DFT results

r²SCAN+U+rVV10 run on ReCuO4(1 1 0) surface [Pnma] finished: IP = 6.09 eV